Task: estimate the r2SCAN+rVV10//rev-vdW-DF2 result for CH2CCHC on the Al/Ru-terminated (110) surface of RuAl (remark: the same calculation in rev-vdW-DF2 missed its lab check; the slab's lower magnetic state isn't used).
Answer: formation energy relative to CH4(g) and H2(g) 4.66 eV

Q: What does rev-vdW-DF2 give for AlCl2 adsorbed on AlCl-precovered Rh(111) with 9.9 AlCl per nm² (cell cross-section 1.01 nm^2) (remark: this method missed its lab check on clean surfaces; an adsorbed state may be short-lived)?
A: The formation energy with Al(s), HCl(g) and H2(g) as reference states is -2.53 eV.

Q: What does r2SCAN give for near-interfacial O_i defect in an a-HfO2/a-In2O3 stack (on the amorphous HfO2 side of interface 2 at 3.4 Å, 3 Hf + 1 O neighbours in the 0 state and 3 Hf in the -2 state, Fermi level at the valence-band maximum of amorphous In2O3, isolated O2 molecules as reservoir) (remark: one site in one model; not checked against measurements)?
A: The formation energy (q = 0) is 1.03 eV and the formation energy (q = -1) is 2.75 eV.

Task: estimate the r2SCAN+rVV10//rev-vdW-DF2 result for cyclo[CH2CH2CH2CHCHCH] adsorbed on Ir(100) (remark: the same calculation in rev-vdW-DF2 missed its lab check).
Answer: formation energy relative to CH4(g) and H2(g) 3.88 eV

Q: What does HSE06 give for near-interfacial V_N in an amorphous Al2O3/Si3N4 bilayer, both layers amorphous (5.2 Å into the a-Si3N4 layer from interface 2, bonded to 3 Si, EF at EV(a-Si3N4), reference: N2 molecules) (remark: one site in one model; the defect moves or rebonds away from this site; its rebonding leaves an atom further out short of a bond; not converged with the cell's size; not checked against measurements)?
A: The formation energy (q = +3) is -3.01 eV.

Q: What does r2SCAN give for interstitial O near the HfO2/Si(001) interface (0.6 Å into the Si from interface 1, the upper (001) face of Si against HfO2, bonded to 2 Si at charge 0, bonded to 1 Hf + 1 Si at charge -2, Fermi level at the VBM of Si, against O2 molecules) (remark: one site in one model; not converged with the cell's size; not checked against measurements)?
A: The formation energy (q = 0) is -4.43 eV.

Q: What does r2SCAN+rVV10//rev-vdW-DF2 give for NH2NH adsorbed on Mo(321) precovered with 3.0 (CH3)3CN per nm² (1.67 nm² cell) (remark: the same calculation in rev-vdW-DF2 missed its lab check on clean surfaces; the layer rearranges into a lower form than its reference; the search may have missed a lower arrangement of the layer)?
A: The formation energy relative to NH3(g) and H2(g) is 0.05 eV.

Task: estimate the RPBE//rev-vdW-DF2 result for Ti(CH3)2 adsorbed on the TiSi2 (131) facet terminated by silicon and titanium (C54 structure, a axis shortest, c axis longest) (remark: the same calculation in rev-vdW-DF2 missed its lab check).
Answer: formation energy with Ti(s), CH4(g) and H2(g) as reference states 0.03 eV

Task: estimate the optB88-vdW//rev-vdW-DF2 result for Ni(CH2CHCH2)Cp adsorbed on Al-terminated NiAl(100) (remark: the same calculation in rev-vdW-DF2 missed its lab check).
Answer: ΔEf (ref. gaseous Ni(C3H5)(C5H5)) -3.78 eV and formation energy with Ni(s), CH4(g) and H2(g) as reference states 6.02 eV

Q: What does rev-vdW-DF2 give for RuH(PF3)2 adsorbed on Ru/Si-terminated CsCl-type RuSi(110) precovered with 12.3 Si per nm² (0.97 nm² cell) (remark: this method missed its lab check on clean surfaces; the surface itself rearranges)?
A: The formation energy relative to Ru(s), HF(g), PH3(g) and H2(g) is -5.43 eV and the adsorption energy relative to that on the clean surface (positive = destabilized) is -0.46 eV.

Q: What does RPBE//rev-vdW-DF2 give for SiH2I on Co/Si-terminated CoSi(100) with preadsorbed Cp (1.9 nm⁻²) (cell cross-section 1.56 nm^2) (remark: the same calculation in rev-vdW-DF2 missed its lab check on clean surfaces)?
A: The formation energy relative to SiH4(g), HI(g) and H2(g) is -1.51 eV.

Task: estimate the rev-vdW-DF2 result for atomic H adsorbed on Al/Sc-terminated Al3Sc(111) precovered with 2.5 (MeCp) per nm² (cell cross-section 2.03 nm^2) (remark: this method missed its lab check on clean surfaces; the surface itself rearranges; may include a further rebuilding of the surface).
Answer: formation energy relative to H2(g) -0.34 eV

Q: What does HISS give for In-site Al near the a-HfO2/a-In3GaZn2O8 interface (0.6 Å into the amorphous In3GaZn2O8 from interface 2, at a site bonded to 6 O, Fermi level at the VBM of amorphous In3GaZn2O8, against fcc Al and tetragonal In) (remark: one site in one model; a hybrid's energy for a metal is a doubtful reference; not checked against measurements)?
A: The formation energy (q = 0) is -3.38 eV.

Q: What does r2SCAN give for the N_O defect near the Al2O3-on-GaN(0001) interface (1.8 Å into the amorphous Al2O3 from interface 2, the N face, (000-1), of GaN against Al2O3, at a site bonded to 3 Al, Fermi level at the VBM of GaN, against N2 molecules and O2 molecules) (remark: one site in one model; not checked against measurements)?
A: The formation energy (q = +1) is 5.36 eV and the formation energy (q = 0) is 5.16 eV.

Task: estimate the r2SCAN+rVV10//rev-vdW-DF2 result for SiCl3 on Si-precovered (13.0 nm⁻²), Si-terminated NiSi2(111) (cell cross-section 1.15 nm^2) (remark: the same calculation in rev-vdW-DF2 missed its lab check on clean surfaces; the surface itself rearranges).
Answer: formation energy relative to HCl(g), SiH4(g) and H2(g) -3.54 eV and adsorption energy relative to that on the clean surface (positive = destabilized) -0.04 eV

Task: estimate the RPBE//rev-vdW-DF2 result for CHCCHCH2CHC on Pt(111) (remark: the same calculation in rev-vdW-DF2 missed its lab check).
Answer: formation energy relative to CH4(g) and H2(g) 8.06 eV

Task: estimate the r2SCAN result for near-interfacial O_i defect in an a-HfO2/a-InGaZn4O7 stack (0.3 Å into the amorphous HfO2 from interface 2, bonded to 1 O at charge +2, bonded to 1 Hf + 1 In + 1 Zn at charge -2, Fermi level at the VBM of amorphous InGaZn4O7, against O2 molecules) (remark: one site in one model; includes a wider rearrangement of the stack; its depth differs with its charge; not checked against measurements).
Answer: formation energy (q = +1) -0.06 eV

Task: estimate the RPBE//rev-vdW-DF2 result for SiH3SiH2SiH2 adsorbed on Co/Si-terminated CoSi2(110) (remark: the same calculation in rev-vdW-DF2 missed its lab check; a bond is so stretched that an adsorbate may be little more than its pieces; some starts fell apart, so it may be short-lived).
Answer: formation energy relative to SiH4(g) and H2(g) -0.77 eV

Task: estimate the HISS result for nitrogen substituting for oxygen in amorphous indium zinc oxide with In:Zn = 1:5 (for EF at the conduction band minimum and ½N2 and ½O2 reservoirs, at the oxygen site formerly bound to zinc at 2.08 and 2.08 Å and indium at 2.20 and 2.31 Å) (remark: a learned potential made the glass; not checked against measurements, and a related check on crystals missed; one site in one model; includes a lasting rearrangement of the glass).
Answer: defect formation energy, q = +1 5.65 eV

Q: What does HSE06 give for H_i in a-In-Sn-Zn-O (In:Sn:Zn = 3:1:2) (site-averaged, EF at the CBM, relative to ½H2) (remark: a learned potential made the glass; not checked against measurements)?
A: The defect formation energy, q = +1 is -1.10 eV and the ΔEf for q = -1, considering only hydridic H for q = -1 is 1.35 eV.

Task: estimate the r2SCAN result for a Ge vacancy near the interface of SiO2 on Ge(001) (2.0 Å into the Ge from interface 1, at a site bonded to 4 Ge, Fermi level at the VBM of Ge, against Ge) (remark: one site in one model; not converged with the cell's size; not checked against measurements).
Answer: formation energy (q = 0) 2.40 eV, formation energy (q = -1) 2.34 eV, formation energy (q = -2) 2.28 eV, formation energy (q = -3) 3.07 eV and formation energy (q = -4) 4.73 eV

Q: What does DD-PBE0 give for V_O defect in amorphous In-Sb oxide, In/Sb = 5/1 (site-averaged, EF at the CBM, relative to ½O2) (remark: a learned potential made the glass; not checked against measurements; some of its traps are shallow in r2SCAN, and may ionise in a larger cell; at some sites another trap is over 1 eV lower)?
A: The defect formation energy, q = 0 is 3.07 eV.

Task: estimate the r2SCAN result for interstitial O near the interface of amorphous Al2O3 on bixbyite In2O3(001) (0.0 Å into the amorphous Al2O3 from interface 2, bonded to 2 Al + 1 O at charge +2, bonded to 4 In at charge -2, Fermi level at the VBM of bixbyite In2O3, against O2 molecules) (remark: one site in one model; not checked against measurements).
Answer: formation energy (q = +1) 0.69 eV and formation energy (q = 0) 1.21 eV

Q: What does HSE06 give for HfO2/GaAs(110) interface with a nearby oxygen vacancy (0.8 Å into the amorphous HfO2 from interface 1, the upper (110) face of GaAs against HfO2, at a site bonded to 1 Ga + 2 Hf, Fermi level at the VBM of GaAs, against O2 molecules) (remark: one site in one model; not checked against measurements)?
A: The formation energy (q = +1) is 5.31 eV and the formation energy (q = 0) is 5.03 eV.